Relaxed structures from a DFT study of O on Si's site at the single Shockley stacking fault (3,1) on (0001) in SiC (P63mc); 4H polytype

They can include metastable forms, forms that only their symmetry keeps from distorting, and reference structures, such as a clean host or a free molecule. Many lattices were held, and may come from another functional. Learned potentials proposed many of the starting structures, and made any amorphous part.

A periodic cell with the fault and a point defect at one site (144 C, 1 O and 143 Si atoms), relaxed in r2SCAN:
288
Lattice="9.2277 -5.3276 0 0 10.6552 0 -1.538 -0.8879 30.2142" pbc="T T T"
Si 6.15 0.009 0
Si 4.612 2.659 -0.003
Si 7.696 2.677 0
Si 3.069 5.317 0
Si 1.542 7.997 -0.003
Si 4.606 7.99 0
C 3.25 -0.1 1.826
C 4.611 -2.693 1.896
C 7.661 -2.646 1.89
C 6.176 0.018 1.896
C 0.041 0.141 1.875
C 1.438 2.56 1.875
C 4.619 2.656 1.893
C 7.727 2.712 1.895
C 0.01 5.32 1.891
C 3.054 5.273 1.895
C 6.164 5.324 1.891
C 1.548 7.992 1.892
O 1.263 1.047 2.358
Si 7.675 -4.401 2.525
Si 3.08 -1.781 2.526
Si 6.134 -1.765 2.517
Si 4.621 0.888 2.526
Si 7.713 0.91 2.518
Si -0.04 3.547 2.525
Si 3.051 3.468 2.527
Si 6.16 3.555 2.519
Si 1.54 6.208 2.519
Si 4.607 6.186 2.518
Si 0.061 8.944 2.527
C 7.687 -4.433 4.406
C 3.081 -1.784 4.412
C 6.147 -1.773 4.406
C 4.624 0.888 4.412
C 7.697 0.895 4.404
C 3.07 3.538 4.406
C -0.007 3.552 4.406
C 6.156 3.552 4.406
C 1.54 6.212 4.406
C 4.612 6.206 4.404
C 0.01 8.892 4.406
C 1.538 0.889 4.62
Si 6.146 -3.55 5.036
Si 1.549 -0.899 5.043
Si 4.613 -0.887 5.041
Si 7.686 -0.883 5.036
Si -0.012 1.783 5.048
Si 3.091 1.773 5.043
Si 6.158 1.777 5.039
Si 1.535 4.435 5.036
Si 4.613 4.433 5.033
Si 7.693 4.446 5.036
Si 0.006 7.108 5.033
Si 3.078 7.098 5.039
C 6.149 -3.552 6.93
C 1.541 -0.898 6.947
C 4.614 -0.888 6.935
C 7.688 -0.885 6.93
C -0.011 1.782 6.948
C 3.086 1.778 6.947
C 6.156 1.777 6.932
C 1.537 4.437 6.93
C 4.614 4.438 6.928
C 7.691 4.442 6.93
C 0.001 7.105 6.928
C 3.077 7.1 6.932
Si 1.538 0.888 7.549
Si 7.685 -4.439 7.56
Si 3.079 -1.78 7.56
Si 6.151 -1.776 7.555
Si 4.619 0.888 7.56
Si 7.691 0.889 7.554
Si -0.003 3.555 7.56
Si 3.077 3.552 7.558
Si 6.153 3.552 7.554
Si 1.538 6.215 7.554
Si 4.613 6.213 7.554
Si 0 8.878 7.558
C 7.687 -4.441 9.446
C 3.077 -1.777 9.446
C 6.152 -1.777 9.442
C 1.537 0.888 9.442
C 4.616 0.887 9.446
C 7.69 0.888 9.442
C -0.001 3.554 9.446
C 3.075 3.553 9.444
C 6.151 3.552 9.442
C 1.537 6.216 9.442
C 4.614 6.214 9.442
C -0.002 8.879 9.444
Si 4.615 -2.665 10.074
Si 7.689 -2.664 10.074
Si 0 0 10.073
Si 3.075 0 10.073
Si 6.153 -0.001 10.074
Si 1.537 2.663 10.073
Si 4.613 2.664 10.073
Si 7.688 2.664 10.073
Si 0 5.329 10.075
Si 3.075 5.328 10.073
Si 6.15 5.327 10.074
Si 1.538 7.991 10.073
C 4.614 -2.664 11.967
C 7.689 -2.664 11.967
C -0.001 0 11.967
C 3.075 0 11.967
C 6.152 0 11.967
C 1.537 2.664 11.966
C 4.613 2.664 11.966
C 7.688 2.664 11.967
C -0.001 5.328 11.967
C 3.075 5.328 11.967
C 6.15 5.327 11.967
C 1.537 7.991 11.966
Si 7.689 -4.44 12.59
Si 3.075 -1.776 12.589
Si 6.152 -1.776 12.59
Si 1.537 0.888 12.589
Si 4.613 0.888 12.589
Si 7.689 0.888 12.591
Si -0.001 3.552 12.59
Si 3.075 3.552 12.59
Si 6.151 3.551 12.59
Si 1.537 6.216 12.59
Si 4.613 6.215 12.591
Si -0.001 8.879 12.59
C 7.689 -4.439 14.478
C 3.075 -1.776 14.477
C 6.151 -1.776 14.478
C 1.537 0.888 14.477
C 4.613 0.888 14.477
C 7.689 0.888 14.478
C -0.001 3.552 14.478
C 3.075 3.552 14.477
C 6.151 3.552 14.478
C 1.537 6.216 14.478
C 4.613 6.216 14.478
C -0.001 8.879 14.477
Si 6.151 -3.552 15.103
Si 1.537 -0.888 15.102
Si 4.613 -0.888 15.102
Si 7.689 -0.888 15.103
Si -0.001 1.776 15.102
Si 3.075 1.776 15.102
Si 6.151 1.776 15.103
Si 1.537 4.44 15.102
Si 4.613 4.44 15.103
Si 7.689 4.44 15.102
Si -0.001 7.104 15.103
Si 3.075 7.104 15.103
C 6.151 -3.552 16.99
C 1.537 -0.888 16.99
C 4.613 -0.888 16.99
C 7.689 -0.888 16.99
C -0.001 1.776 16.99
C 3.075 1.776 16.99
C 6.151 1.776 16.99
C 1.537 4.44 16.99
C 4.613 4.44 16.99
C 7.689 4.44 16.99
C -0.001 7.104 16.99
C 3.075 7.104 16.99
Si 4.613 -2.663 17.62
Si 7.689 -2.663 17.62
Si -0.001 0 17.62
Si 3.075 0 17.62
Si 6.151 0 17.62
Si 1.537 2.664 17.62
Si 4.613 2.664 17.62
Si 7.689 2.664 17.62
Si -0.001 5.328 17.62
Si 3.075 5.328 17.62
Si 6.151 5.328 17.62
Si 1.537 7.992 17.62
C 4.613 -2.663 19.513
C 7.689 -2.663 19.512
C -0.001 0.001 19.513
C 3.075 0.001 19.512
C 6.151 0.001 19.512
C 1.537 2.665 19.512
C 4.613 2.665 19.512
C 7.689 2.664 19.513
C -0.001 5.328 19.513
C 3.075 5.328 19.513
C 6.151 5.328 19.512
C 1.537 7.992 19.513
Si 6.151 -3.551 20.141
Si 1.537 -0.887 20.141
Si 4.613 -0.887 20.141
Si 7.689 -0.887 20.141
Si -0.001 1.777 20.141
Si 3.075 1.777 20.141
Si 6.151 1.777 20.141
Si 1.537 4.441 20.141
Si 4.613 4.44 20.141
Si 7.689 4.44 20.141
Si -0.001 7.104 20.141
Si 3.075 7.104 20.141
C 6.151 -3.551 22.034
C 1.538 -0.887 22.033
C 4.614 -0.887 22.034
C 7.689 -0.887 22.034
C -0.001 1.777 22.034
C 3.075 1.777 22.034
C 6.151 1.777 22.034
C 1.537 4.441 22.034
C 4.613 4.441 22.034
C 7.689 4.441 22.034
C -0.001 7.105 22.034
C 3.076 7.104 22.034
Si 4.613 -2.663 22.657
Si 7.689 -2.662 22.658
Si -0.001 0.001 22.656
Si 3.076 0.001 22.657
Si 6.152 0.001 22.658
Si 1.537 2.666 22.657
Si 4.613 2.665 22.658
Si 7.688 2.665 22.657
Si -0.001 5.329 22.658
Si 3.075 5.329 22.658
Si 6.151 5.329 22.658
Si 1.538 7.992 22.657
C 4.613 -2.662 24.544
C 7.688 -2.662 24.545
C -0.001 0.002 24.543
C 3.076 0.002 24.543
C 6.152 0.002 24.545
C 1.537 2.666 24.544
C 4.613 2.666 24.545
C 7.688 2.665 24.544
C -0.002 5.329 24.545
C 3.075 5.328 24.545
C 6.15 5.329 24.545
C 1.537 7.992 24.543
Si 7.689 -4.438 25.173
Si 3.075 -1.774 25.173
Si 6.15 -1.773 25.175
Si 1.538 0.89 25.171
Si 4.614 0.89 25.174
Si 7.689 0.89 25.177
Si -0.001 3.554 25.176
Si 3.074 3.553 25.177
Si 6.151 3.554 25.176
Si 1.537 6.216 25.174
Si 4.611 6.218 25.175
Si -0.001 8.88 25.171
C 7.689 -4.438 27.066
C 3.073 -1.773 27.065
C 6.148 -1.772 27.069
C 1.539 0.89 27.062
C 4.616 0.891 27.066
C 7.689 0.892 27.073
C -0.003 3.553 27.07
C 3.073 3.552 27.073
C 6.15 3.555 27.07
C 1.537 6.214 27.066
C 4.609 6.219 27.069
C 0 8.879 27.062
Si 4.608 -2.659 27.693
Si 7.684 -2.661 27.688
Si 0.004 -0.001 27.677
Si 3.078 0.004 27.687
Si 6.151 0.005 27.696
Si 1.534 2.662 27.693
Si 4.613 2.665 27.694
Si 7.69 2.67 27.693
Si 0 5.33 27.694
Si 3.073 5.327 27.696
Si 6.148 5.333 27.688
Si 1.537 7.99 27.687
C 4.605 -2.658 29.582
C 7.681 -2.663 29.574
C 0.012 -0.006 29.564
C 3.081 0.006 29.566
C 6.154 0.008 29.586
C 1.529 2.656 29.587
C 4.613 2.665 29.583
C 7.693 2.677 29.587
C -0.001 5.329 29.583
C 3.072 5.323 29.586
C 6.148 5.336 29.574
C 1.536 7.986 29.566
Si 6.14 -3.544 30.208
Si -1.527 -0.86 30.186
Si 1.552 -0.895 30.209
Si -0.018 1.754 30.186
Si -1.537 4.44 30.21
Si 4.615 4.44 30.21

A periodic cell with the fault and a point defect at one site (144 C, 1 O and 143 Si atoms), relaxed in r2SCAN:
288
Lattice="9.2277 -5.3276 0 0 10.6552 0 -1.538 -0.8879 30.2142" pbc="T T T"
Si 4.621 -2.658 -0.001
Si 7.7 -2.65 -0.003
Si 6.157 0.012 0.003
Si 1.527 2.678 -0.003
Si 4.607 2.669 -0.001
Si 7.667 2.667 0.04
Si 0 5.339 0.006
Si 3.071 5.34 0.003
Si 1.561 7.995 0.04
O 0 10.342 0.212
C 0 10.533 1.826
C 4.618 -2.682 1.894
C 7.696 -2.686 1.886
C 3.089 -0.024 1.884
C 6.153 -0.022 1.896
C 1.531 2.642 1.886
C 4.61 2.645 1.894
C 7.674 2.63 1.919
C 0 5.311 1.9
C 3.075 5.306 1.896
C 6.138 5.303 1.884
C 1.554 7.958 1.919
Si 7.687 -4.48 2.452
Si 3.085 -1.795 2.524
Si 6.156 -1.799 2.513
Si 1.54 0.848 2.452
Si 4.617 0.869 2.514
Si 7.684 0.858 2.528
Si 0 3.53 2.516
Si 3.072 3.528 2.513
Si 6.142 3.532 2.524
Si 1.543 6.185 2.528
Si 4.611 6.197 2.514
Si 0 8.804 2.535
C 7.703 -4.474 4.363
C 3.08 -1.796 4.407
C 6.155 -1.799 4.4
C 1.524 0.853 4.363
C 4.614 0.865 4.401
C 7.688 0.863 4.412
C 0 3.53 4.401
C 3.072 3.528 4.4
C 6.147 3.531 4.407
C 1.539 6.191 4.412
C 4.614 6.193 4.401
C 0 8.85 4.411
Si 6.159 -3.579 5.016
Si 1.538 -0.911 5.027
Si 4.617 -0.91 5.034
Si 7.69 -0.912 5.036
Si 0 1.749 5.014
Si 3.068 1.749 5.016
Si 6.149 1.755 5.036
Si 1.537 4.415 5.036
Si 4.61 4.418 5.034
Si 7.689 4.417 5.027
Si 0 7.075 5.043
Si 3.078 7.082 5.036
C 6.157 -3.573 6.916
C 1.538 -0.905 6.922
C 4.616 -0.907 6.927
C 7.69 -0.907 6.928
C 0 1.755 6.914
C 3.071 1.754 6.916
C 6.151 1.758 6.928
C 1.537 4.421 6.928
C 4.612 4.421 6.927
C 7.69 4.422 6.922
C 0 7.084 6.932
C 3.077 7.086 6.928
Si 7.692 -4.458 7.546
Si 3.076 -1.793 7.549
Si 6.153 -1.796 7.548
Si 1.536 0.87 7.546
Si 4.612 0.87 7.547
Si 0 3.531 7.548
Si 3.074 3.532 7.548
Si 6.151 3.535 7.549
Si 4.616 6.198 7.547
Si 0 8.863 7.549
Si 7.689 0.87 7.553
Si 1.539 6.197 7.553
C 7.691 -4.453 9.435
C 3.076 -1.789 9.437
C 6.152 -1.791 9.436
C 1.537 0.875 9.435
C 4.613 0.875 9.436
C 7.689 0.874 9.439
C 0 3.537 9.436
C 3.076 3.537 9.436
C 6.152 3.539 9.437
C 1.539 6.202 9.439
C 4.616 6.203 9.436
C 0 8.867 9.437
Si 4.614 -2.676 10.068
Si 7.69 -2.677 10.068
Si 0 -0.012 10.068
Si 3.075 -0.012 10.068
Si 6.151 -0.013 10.068
Si 1.538 2.651 10.068
Si 4.614 2.651 10.068
Si 7.69 2.652 10.069
Si 0 5.314 10.069
Si 3.077 5.315 10.068
Si 6.153 5.316 10.068
Si 1.538 7.979 10.069
C 4.614 -2.671 11.962
C 7.69 -2.672 11.962
C 0.001 -0.007 11.962
C 3.076 -0.007 11.962
C 6.152 -0.008 11.962
C 1.539 2.656 11.962
C 4.615 2.656 11.962
C 7.69 2.656 11.963
C 0.001 5.319 11.963
C 3.077 5.32 11.962
C 6.153 5.32 11.962
C 1.538 7.984 11.963
Si 7.69 -4.446 12.587
Si 3.076 -1.783 12.587
Si 6.152 -1.783 12.587
Si 1.538 0.881 12.587
Si 4.614 0.881 12.587
Si 7.69 0.881 12.587
Si 0.001 3.545 12.587
Si 3.077 3.545 12.587
Si 6.153 3.545 12.587
Si 1.539 6.208 12.587
Si 4.615 6.209 12.587
Si 0 8.873 12.587
C 7.69 -4.442 14.476
C 3.077 -1.778 14.476
C 6.152 -1.778 14.475
C 1.539 0.886 14.476
C 4.615 0.886 14.476
C 7.69 0.886 14.475
C 0.001 3.549 14.476
C 3.077 3.55 14.476
C 6.152 3.55 14.475
C 1.539 6.213 14.475
C 4.615 6.213 14.476
C 0.001 8.877 14.476
Si 6.153 -3.553 15.102
Si 1.539 -0.889 15.102
Si 4.615 -0.889 15.102
Si 7.69 -0.889 15.102
Si 0.001 1.775 15.103
Si 3.077 1.775 15.102
Si 6.152 1.775 15.102
Si 1.539 4.438 15.102
Si 4.615 4.438 15.102
Si 7.69 4.438 15.102
Si 0.001 7.102 15.102
Si 3.077 7.102 15.102
C 6.153 -3.548 16.991
C 1.539 -0.885 16.991
C 4.615 -0.884 16.991
C 7.691 -0.884 16.991
C 0.001 1.779 16.991
C 3.077 1.779 16.991
C 6.153 1.779 16.991
C 1.539 4.443 16.991
C 4.615 4.443 16.991
C 7.69 4.443 16.991
C 0.001 7.107 16.991
C 3.077 7.107 16.991
Si 4.615 -2.659 17.622
Si 7.69 -2.659 17.622
Si 0.001 0.004 17.622
Si 3.077 0.004 17.622
Si 6.153 0.005 17.622
Si 1.539 2.668 17.622
Si 4.615 2.668 17.622
Si 7.69 2.668 17.622
Si 0.001 5.332 17.622
Si 3.077 5.332 17.622
Si 6.153 5.332 17.622
Si 1.539 7.996 17.622
C 4.615 -2.654 19.516
C 7.691 -2.654 19.516
C 0.001 0.009 19.516
C 3.077 0.009 19.516
C 6.154 0.01 19.516
C 1.539 2.674 19.516
C 4.615 2.673 19.516
C 7.691 2.673 19.516
C 0.001 5.337 19.516
C 3.077 5.337 19.516
C 6.153 5.337 19.516
C 1.539 8.001 19.516
Si 6.153 -3.542 20.146
Si 1.539 -0.878 20.146
Si 4.616 -0.877 20.146
Si 7.691 -0.877 20.147
Si 0.001 1.786 20.146
Si 3.077 1.787 20.146
Si 6.153 1.786 20.147
Si 4.615 4.45 20.146
Si 7.691 4.449 20.146
Si 1.538 4.451 20.146
Si 0.001 7.114 20.147
Si 3.077 7.114 20.146
C 6.153 -3.537 22.039
C 1.54 -0.873 22.039
C 4.618 -0.87 22.04
C 7.691 -0.872 22.04
C 0.001 1.791 22.039
C 3.077 1.792 22.04
C 6.154 1.792 22.041
C 1.536 4.457 22.04
C 4.614 4.455 22.039
C 7.691 4.455 22.039
C 0 7.12 22.041
C 3.076 7.12 22.04
Si 4.615 -2.646 22.663
Si 7.691 -2.647 22.664
Si 0.001 0.015 22.664
Si 3.078 0.016 22.663
Si 6.156 0.018 22.669
Si 1.538 2.682 22.663
Si 4.616 2.681 22.666
Si 7.691 2.68 22.667
Si -0.002 5.346 22.669
Si 3.075 5.344 22.663
Si 6.152 5.343 22.664
Si 1.538 8.008 22.666
C 4.615 -2.64 24.548
C 3.079 0.02 24.549
C 1.538 2.688 24.548
C 3.074 5.347 24.548
C 7.691 -2.642 24.55
C 0.002 0.02 24.551
C 6.158 0.025 24.561
C 4.617 2.685 24.555
C 7.691 2.688 24.556
C 6.152 5.347 24.551
C -0.005 5.353 24.561
C 1.536 8.012 24.555
Si 7.691 -4.417 25.179
Si 3.076 -1.755 25.182
Si 6.154 -1.753 25.184
Si 1.542 0.911 25.175
Si 4.616 0.909 25.185
Si 7.69 0.923 25.206
Si 0 3.575 25.184
Si 3.078 3.573 25.182
Si 6.155 3.573 25.19
Si 1.538 6.236 25.185
Si 4.612 6.239 25.174
Si -0.002 8.901 25.19
C 7.69 -4.415 27.068
C 3.073 -1.754 27.076
C 6.154 -1.748 27.077
C 1.547 0.917 27.06
C 4.617 0.909 27.077
C 7.69 0.943 27.122
C -0.002 3.579 27.078
C 3.079 3.574 27.076
C 6.152 3.579 27.089
C 1.536 6.237 27.077
C 4.605 6.245 27.06
C 0 8.906 27.089
Si 4.614 -2.641 27.697
Si 7.69 -2.642 27.697
Si -0.002 0.028 27.692
Si 3.076 0.022 27.698
Si 6.153 0.027 27.709
Si 1.539 2.687 27.697
Si 4.614 2.682 27.704
Si 3.076 5.349 27.698
Si 0 5.355 27.709
Si 6.154 5.355 27.692
Si 1.538 8.01 27.704
Si 7.69 2.742 27.763
C 0.171 0.107 29.517
C 5.981 5.435 29.518
C 4.612 -2.64 29.583
C 7.69 -2.643 29.582
C 3.092 0.011 29.583
C 6.158 0.019 29.595
C 1.54 2.688 29.584
C 4.611 2.669 29.591
C -0.006 5.347 29.595
C 3.06 5.339 29.583
C 1.541 7.996 29.591
C 7.69 2.699 29.723
Si 1.55 -0.888 30.21
Si 4.602 4.439 30.21

A periodic cell with the fault and a point defect at one site (144 C, 1 O and 143 Si atoms), relaxed in r2SCAN:
288
Lattice="9.2277 -5.3276 0 0 10.6552 0 -1.538 -0.8879 30.2142" pbc="T T T"
Si 4.632 -2.673 0
Si 7.69 -2.657 0.01
Si 3.095 -0.037 0.008
Si 6.162 0.027 0.002
Si 1.487 2.597 0.011
Si 4.613 2.659 0.003
Si 7.723 2.743 0.011
Si 0.005 5.332 0.003
Si 3.059 5.307 0.002
Si 6.147 5.325 0.01
Si 1.581 7.995 0.008
C 4.617 -2.664 1.895
C 7.685 -2.655 1.897
C 3.083 -0.004 1.895
C 6.156 0.008 1.894
C 1.534 2.652 1.896
C 4.617 2.664 1.895
C 7.699 2.675 1.896
C 0.002 5.326 1.895
C 3.072 5.322 1.894
C 6.143 5.329 1.897
C 1.546 7.99 1.896
C 0 0.001 2.098
Si 7.682 -4.434 2.5
Si 3.081 -1.777 2.525
Si 6.152 -1.771 2.519
Si 1.548 0.886 2.527
Si 4.618 0.89 2.52
Si 7.695 0.893 2.515
Si -0.002 3.548 2.521
Si 3.075 3.547 2.515
Si 6.155 3.558 2.522
Si 1.539 6.213 2.521
Si 4.611 6.215 2.519
Si 0.008 8.874 2.527
C 7.683 -4.434 4.412
C 3.078 -1.776 4.41
C 6.151 -1.772 4.407
C 1.55 0.89 4.423
C 4.617 0.889 4.408
C 7.693 0.889 4.405
C 0.002 3.551 4.407
C 3.077 3.551 4.405
C 6.154 3.553 4.407
C 1.54 6.214 4.408
C 4.611 6.217 4.407
C 0.005 8.87 4.423
Si 6.148 -3.548 5.039
Si 1.541 -0.888 5.043
Si 4.615 -0.886 5.04
Si 7.691 -0.887 5.036
Si 0 1.774 5.036
Si 3.083 1.779 5.045
Si 6.155 1.777 5.037
Si 1.54 4.438 5.038
Si 4.615 4.441 5.036
Si 7.693 4.442 5.036
Si 0.002 7.098 5.045
Si 3.076 7.103 5.04
C 6.15 -3.55 6.934
C 1.54 -0.888 6.936
C 4.614 -0.886 6.933
C 7.69 -0.888 6.931
C 0.001 1.776 6.932
C 3.08 1.778 6.936
C 6.154 1.776 6.931
C 1.54 4.439 6.931
C 4.615 4.441 6.931
C 7.691 4.44 6.932
C 0.001 7.101 6.937
C 3.076 7.104 6.933
Si 7.69 -4.439 7.554
Si 3.077 -1.776 7.557
Si 6.152 -1.775 7.555
Si 1.539 0.889 7.555
Si 4.616 0.889 7.557
Si 7.69 0.887 7.556
Si 0.001 3.552 7.554
Si 3.078 3.553 7.556
Si 6.153 3.553 7.554
Si 1.539 6.214 7.557
Si 4.614 6.216 7.555
Si 0.001 8.879 7.555
C 7.69 -4.439 9.442
C 3.076 -1.776 9.443
C 6.152 -1.775 9.443
C 1.538 0.889 9.443
C 4.615 0.888 9.444
C 7.69 0.888 9.443
C 0 3.552 9.442
C 3.076 3.553 9.443
C 6.152 3.552 9.442
C 1.539 6.215 9.444
C 4.614 6.216 9.443
C 0 8.88 9.443
Si 4.614 -2.664 10.073
Si 7.69 -2.663 10.072
Si 0 0.001 10.072
Si 3.076 0.001 10.073
Si 6.152 0 10.074
Si 1.538 2.664 10.072
Si 4.614 2.664 10.073
Si 7.69 2.664 10.072
Si 0 5.328 10.073
Si 3.076 5.328 10.074
Si 6.152 5.328 10.072
Si 1.538 7.992 10.073
C 4.614 -2.664 11.966
C 7.69 -2.663 11.966
C 0 0 11.966
C 3.076 0 11.966
C 6.152 0 11.967
C 1.538 2.664 11.966
C 4.614 2.664 11.966
C 7.69 2.664 11.966
C 0 5.328 11.966
C 3.076 5.328 11.967
C 6.152 5.328 11.966
C 1.538 7.992 11.966
Si 7.69 -4.439 12.589
Si 3.076 -1.776 12.589
Si 6.152 -1.776 12.589
Si 1.538 0.888 12.589
Si 4.614 0.888 12.589
Si 7.69 0.888 12.589
Si 0 3.552 12.589
Si 3.076 3.552 12.589
Si 6.152 3.552 12.589
Si 1.538 6.216 12.589
Si 4.614 6.216 12.589
Si 0 8.88 12.589
C 7.69 -4.439 14.477
C 3.076 -1.776 14.477
C 6.152 -1.776 14.477
C 1.538 0.888 14.477
C 4.614 0.888 14.477
C 7.69 0.888 14.477
C 0 3.552 14.477
C 3.076 3.552 14.477
C 6.152 3.552 14.477
C 1.538 6.216 14.477
C 4.614 6.216 14.477
C 0 8.88 14.477
Si 6.152 -3.551 15.102
Si 1.538 -0.888 15.102
Si 4.614 -0.888 15.102
Si 7.689 -0.888 15.102
Si 0 1.776 15.102
Si 3.076 1.776 15.102
Si 6.151 1.776 15.102
Si 1.538 4.44 15.102
Si 4.614 4.44 15.102
Si 7.689 4.44 15.102
Si 0 7.104 15.102
Si 3.076 7.104 15.102
C 6.151 -3.552 16.99
C 1.538 -0.888 16.99
C 4.613 -0.888 16.99
C 7.689 -0.888 16.989
C -0.001 1.776 16.99
C 3.075 1.776 16.989
C 6.151 1.776 16.99
C 1.537 4.44 16.99
C 4.613 4.44 16.99
C 7.689 4.44 16.99
C -0.001 7.103 16.99
C 3.076 7.103 16.99
Si 4.614 -2.664 17.619
Si 7.689 -2.664 17.619
Si 0 0 17.619
Si 3.076 0 17.619
Si 6.151 0 17.619
Si 1.538 2.664 17.619
Si 4.613 2.664 17.619
Si 7.689 2.664 17.619
Si 0 5.328 17.619
Si 3.075 5.327 17.619
Si 6.151 5.328 17.619
Si 1.538 7.991 17.619
C 4.614 -2.663 19.512
C 7.69 -2.663 19.512
C 0 0 19.512
C 3.076 0 19.512
C 6.152 0 19.512
C 1.538 2.664 19.512
C 4.614 2.664 19.512
C 7.69 2.664 19.512
C 0 5.328 19.512
C 3.076 5.327 19.512
C 6.152 5.328 19.512
C 1.538 7.991 19.512
Si 6.152 -3.551 20.14
Si 1.538 -0.888 20.14
Si 4.614 -0.887 20.141
Si 7.69 -0.888 20.141
Si 0 1.777 20.14
Si 3.076 1.776 20.141
Si 6.151 1.776 20.14
Si 1.538 4.44 20.141
Si 4.614 4.44 20.14
Si 7.69 4.44 20.139
Si 0 7.103 20.14
Si 3.077 7.103 20.139
C 6.153 -3.551 22.033
C 1.539 -0.888 22.033
C 4.614 -0.887 22.034
C 7.69 -0.887 22.034
C 0 1.777 22.033
C 3.076 1.777 22.034
C 6.151 1.776 22.033
C 1.538 4.44 22.034
C 4.614 4.439 22.033
C 7.69 4.44 22.032
C 0.001 7.103 22.033
C 3.079 7.103 22.032
Si 4.615 -2.663 22.656
Si 7.69 -2.663 22.658
Si 0 0.001 22.654
Si 3.077 0.001 22.657
Si 6.152 0.001 22.658
Si 1.538 2.664 22.659
Si 4.614 2.664 22.658
Si 7.689 2.664 22.654
Si 0 5.328 22.658
Si 3.076 5.327 22.656
Si 6.152 5.328 22.656
Si 1.541 7.99 22.653
C 4.616 -2.661 24.543
C 7.69 -2.663 24.546
C 0 0.001 24.539
C 3.077 0.001 24.545
C 6.153 0.002 24.547
C 1.538 2.664 24.547
C 4.614 2.665 24.547
C 7.69 2.665 24.539
C 0 5.328 24.546
C 3.076 5.326 24.543
C 6.151 5.329 24.542
C 1.544 7.989 24.537
Si 7.688 -4.44 25.173
Si 3.079 -1.775 25.174
Si 6.153 -1.774 25.179
Si 1.538 0.887 25.174
Si 4.615 0.889 25.178
Si 7.691 0.89 25.174
Si 0 3.552 25.178
Si 3.076 3.551 25.179
Si 6.152 3.555 25.173
Si 1.54 6.214 25.174
Si 4.611 6.219 25.172
Si 0.007 8.877 25.155
C 0.016 8.871 27.038
C 7.689 -4.443 27.067
C 3.08 -1.774 27.067
C 6.156 -1.77 27.075
C 1.534 0.883 27.072
C 4.615 0.89 27.073
C 7.694 0.896 27.072
C 3.074 3.547 27.075
C -0.001 3.552 27.073
C 6.156 3.556 27.068
C 1.54 6.212 27.067
C 4.605 6.222 27.059
Si 4.617 -2.661 27.697
Si 7.69 -2.667 27.697
Si -0.006 -0.024 27.661
Si 3.076 -0.001 27.694
Si 6.157 0.011 27.698
Si 1.532 2.655 27.698
Si 4.618 2.667 27.697
Si 7.708 2.683 27.661
Si 0.002 5.329 27.694
Si 3.076 5.325 27.697
Si 6.149 5.331 27.692
Si 1.549 7.986 27.687
C -0.019 -0.131 29.549
C 5.987 5.424 29.525
C -1.433 8.075 29.55
C 7.686 -2.668 29.584
C 4.618 -2.638 29.584
C 3.072 0.003 29.582
C 6.178 0.049 29.586
C 1.51 2.618 29.586
C 4.617 2.671 29.584
C -0.003 5.332 29.582
C 3.057 5.313 29.584
C 1.569 7.975 29.577
O -1.271 9.613 29.991
